{"formula": "Sr₄PBiS", "sg": "I4mm", "case": "at 1 GPa", "xc": "PBEsol", "calculated band gap [eV]": 0.54}
{"formula": "AlCaBr₆", "sg": "Fm-3m", "xc": "AM05", "calculated band gap [eV]": 0.00}
{"formula": "6R-tantalum diselenide", "case": "-0.5% biaxial strain in the (0001) plane", "measured": "unstrained TaSe2 (phase not stated): band gap = 0 eV (a metal, no gap)", "xc": "HSE06+D3(BJ)", "calculated band gap [eV]": 0.00}
{"formula": "WCo2", "sg": "C2/m", "xc": "HSE06", "calculated band gap [eV]": 0.00}
{"formula": "InPtTi₆", "sg": "Pm-3", "xc": "HSE06", "calculated band gap [eV]": 0.00}
{"formula": "Ga₅Sb₂AsSe₃", "sg": "Pmm2", "xc": "HSE06", "calculated band gap [eV]": 0.98}
{"formula": "Ag₂GeSSe₂", "sg": "Cmc2₁", "xc": "LDA", "remark": "doubtful: the gap is so narrow that the bands may be crossed or inverted", "calculated band gap [eV]": 0.09}
{"formula": "C6N6Se3", "sg": "P21", "case": "at 2 GPa", "xc": "rVV10", "calculated band gap [eV]": 0.56}
{"formula": "In3GaAl3P7", "sg": "R3m", "xc": "HSE06", "calculated band gap [eV]": 1.95}
{"formula": "Hg₂Ge₂PAs₃", "sg": "C2", "case": "+0.5% biaxial strain in the (001) plane", "xc": "r2SCAN", "calculated band gap [eV]": 0.00}
{"formula": "ZnCd₂Te₃", "sg": "P3m1", "xc": "HSE06", "calculated band gap [eV]": 1.68}
{"formula": "CdCu₂SiS₃Te", "sg": "Cm", "xc": "HSE06", "calculated band gap [eV]": 1.74}